When FeMn4 (I4/m) is calculated with TM (remark: not the ground state; doubtful), the electronic DOS in a window of about ±0.2 eV centered on the Fermi energy is 1.549 states/eV per atom. We ran r2SCAN+rVV10 on ordered PtS₀.₅SeTe₀.₅ (#156) and found that its electronic DOS in a window of about ±0.2 eV centered on the Fermi energy is 0.242 states/eV per atom. When the Ag-Rh compound Ag₃Rh (#194) is calculated with OFR2 (remark: doubtful: the average over energy may be far from the value at the Fermi level itself, and can even change the other way), the electronic DOS in a window of about ±0.2 eV centered on the Fermi energy is 0.851 states/eV per atom. We ran DFT-r2SCAN on Heusler FeCo2Ge (Fm-3m) (+1.6% uniaxial strain along [111]) and found that its electronic DOS in a window of about ±0.2 eV centered on the Fermi energy is 0.155 states/eV per atom, its ⟨vF⟩ is 9.808 10⁵ m/s, its near-EF spin polarization is 97.95 %, its largest atomic spin magnetic moment is 3.146 μB, its strain energy is 2.883 meV atom⁻¹ and its uniaxial tensile stress (negative in compression) is 4.882 GPa. When In3NAsSb (P3m1) (+1% uniaxial strain along [1-100]) is calculated with DFT-r2SCAN, the electronic DOS in a window of about ±0.2 eV centered on the Fermi energy is 0.153 states/eV per atom, the strain energy is 0.236 meV atom⁻¹ and the uniaxial tensile stress (negative in compression) is 0.389 GPa. When W₂B (tungsten boride) (#140) (uniaxial [100] strain of +4.5%) is calculated with DFT-HSE06, the electronic DOS in a window of about ±0.2 eV centered on the Fermi energy is 0.413 states/eV per atom, the strain energy is 32.27 meV atom⁻¹ and the uniaxial tensile stress (negative in compression) is 17.84 GPa. We ran DFT (LDA) on TaSiBi (#129) (remark: doubtful) and found that its electronic DOS in a window of about ±0.2 eV centered on the Fermi energy is 0.287 states/eV per atom. When La4Hg3Zn (P4/mmm) (at 8 GPa) is calculated with AM05, the electronic DOS in a window of about ±0.2 eV centered on the Fermi energy is 0.897 states/eV per atom. We ran DFT-PBEsol on the Nb-Ti-Mo compound Nb₂TiMo₂ (#139) and found that its electronic DOS in a window of about ±0.2 eV centered on the Fermi energy is 1.186 states/eV per atom, its Hill shear modulus is 61.62 GPa, its polycrystalline Young's modulus (Hill) is 167.3 GPa, its C11 is 306.4 GPa, its C12 is 151.0 GPa and its C13 is 143.8 GPa. We ran rev-vdW-DF2 on MgHfIr2 (Fm-3m) and found that its electronic DOS in a window of about ±0.2 eV centered on the Fermi energy is 0.118 states/eV per atom. When the Sr-Hg-Ga compound SrHg₃Ga (#107) is calculated with optB88-vdW, the electronic DOS in a window of about ±0.2 eV centered on the Fermi energy is 0.445 states/eV per atom. We ran DFT (LDA) on the Fe-Ni-Ga compound Fe₂Ni₂Ga (#166) (keeping the Fe₂Ni₂Al lattice) and found that its electronic DOS in a window of about ±0.2 eV centered on the Fermi energy is 0.995 states/eV per atom, its near-EF spin polarization is -60.98 % and its largest atomic spin magnetic moment is 2.659 μB. We ran DFT-r2SCAN on GaAlO2 (R-3m) (+2.4% uniaxial strain along [1-100], other dimensions held) and found that its electronic DOS in a window of about ±0.2 eV centered on the Fermi energy is 0.017 states/eV per atom, its strain energy is 6.313 meV atom⁻¹ and its uniaxial tensile stress (negative in compression) is 7.923 GPa. When TiGe (titanium germanide) (#63) is calculated with TM, the electronic DOS in a window of about ±0.2 eV centered on the Fermi energy is 0.443 states/eV per atom and the ⟨vF⟩ is 2.874 10⁵ m/s. When the Pt-Au compound Pt₅Au (#123) (ε_biax = +1.2% in the (001) plane) is calculated with WC, the electronic DOS in a window of about ±0.2 eV centered on the Fermi energy is 1.505 states/eV per atom. When MoPt2-type CrNi2 (Immm) is calculated with r2SCAN+rVV10, the electronic DOS in a window of about ±0.2 eV centered on the Fermi energy is 0.882 states/eV per atom and the ⟨vF⟩ is 3.005 10⁵ m/s. When Nb₃WB₄ (niobium tungsten boride) (#8) is calculated with DFT-HSE06, the electronic DOS in a window of about ±0.2 eV centered on the Fermi energy is 0.215 states/eV per atom, the Hill shear modulus is 230.0 GPa, the polycrystalline Young's modulus (Hill) is 552.0 GPa, the ν (Hill average) is 0.200, the longitudinal sound speed in the polycrystalline material is 8.002 km/s and the polycrystalline transverse sound velocity is 4.901 km/s. When the Ta-Mo compound TaMo₇ (#123) is calculated with DFT-r2SCAN, the electronic DOS in a window of about ±0.2 eV centered on the Fermi energy is 0.486 states/eV per atom. When the Zr-Al compound Zr₂Al (#194) (keeping the Ti₂Al lattice) is calculated with rev-vdW-DF2, the electronic DOS in a window of about ±0.2 eV centered on the Fermi energy is 0.760 states/eV per atom. We ran optB86b-vdW on the Zr-Nb-Al compound ZrNbAl₄ (#216) (ε_biax = +1% in the (001) plane) and found that its electronic DOS in a window of about ±0.2 eV centered on the Fermi energy is 0.394 states/eV per atom, its strain energy is 2.947 meV atom⁻¹ and its average in-plane normal stress (+ tensile, − compressive) is 2.812 GPa. We ran optB88-vdW on In₃NAs₂ (#156) (ε_biax = +1% in the (101̄0) plane) and found that its electronic DOS in a window of about ±0.2 eV centered on the Fermi energy is 0.136 states/eV per atom. When La3CoSn (Pm-3m) (+1.6% biaxial strain in the (111) plane, other dimensions held) is calculated with DFT-HSE06, the electronic DOS in a window of about ±0.2 eV centered on the Fermi energy is 0.597 states/eV per atom, the strain energy is 5.692 meV atom⁻¹ and the average in-plane normal stress (+ tensile, − compressive) is 1.897 GPa. We ran LAK on Co3Si (Fm-3m) and found that its electronic DOS in a window of about ±0.2 eV centered on the Fermi energy is 0.693 states/eV per atom, its ⟨vF⟩ is 3.827 10⁵ m/s, its near-EF spin polarization is -57.34 % and its largest atomic spin magnetic moment is 1.993 μB. When Zr₂InC (zirconium indium carbide) (#160) (keeping the Nb₂InC lattice) is calculated with AM05, the electronic DOS in a window of about ±0.2 eV centered on the Fermi energy is 0.374 states/eV per atom and the ⟨vF⟩ is 4.262 10⁵ m/s. We ran DFT-PBEsol on BaCuIn (P-6m2) and found that its electronic DOS in a window of about ±0.2 eV centered on the Fermi energy is 0.696 states/eV per atom, its ⟨vF⟩ is 5.070 10⁵ m/s, its Hill shear modulus is 11.33 GPa, its polycrystalline Young's modulus (Hill) is 30.89 GPa, its C11 is 60.80 GPa and its C12 is 43.46 GPa. We ran DFT (LDA) on CdSnAsSb (#160) and found that its electronic DOS in a window of about ±0.2 eV centered on the Fermi energy is 0.067 states/eV per atom. We ran DFT-r2SCAN on the Sc-Co-Ga compound Sc₃Co₂Ga (#123) and found that its electronic DOS in a window of about ±0.2 eV centered on the Fermi energy is 0.373 states/eV per atom and its largest atomic spin magnetic moment is 1.349 μB. We ran DFT (LDA) on Pb₂Fe₂OS₂F₂ (#139) and found that its electronic DOS in a window of about ±0.2 eV centered on the Fermi energy is 0.382 states/eV per atom, its near-EF spin polarization is -78.14 % and its largest atomic spin magnetic moment is 3.487 μB. When the Nb-Pt-Al compound Nb₂PtAl₃ (#65) (ε_biax = +1% in the (001) plane) is calculated with DFT-PBEsol, the electronic DOS in a window of about ±0.2 eV centered on the Fermi energy is 0.367 states/eV per atom, the strain energy is 2.636 meV atom⁻¹ and the average in-plane normal stress (+ tensile, − compressive) is 2.505 GPa. We ran r2SCAN+SOC on InSn (P4/mmm) and found that its electronic DOS in a window of about ±0.2 eV centered on the Fermi energy is 0.487 states/eV per atom and its ⟨vF⟩ is 11.70 10⁵ m/s. We ran DFT-PBEsol on WTi₄C₅ (tungsten titanium carbide) (#87) and found that its electronic DOS in a window of about ±0.2 eV centered on the Fermi energy is 0.275 states/eV per atom, its Hill shear modulus is 222.2 GPa, its polycrystalline Young's modulus (Hill) is 533.8 GPa, its C11 is 619.7 GPa, its C12 is 145.4 GPa and its C13 is 119.5 GPa. We ran DFT-PBEsol on V6GaSb (Pm-3) and found that its electronic DOS in a window of about ±0.2 eV centered on the Fermi energy is 1.644 states/eV per atom.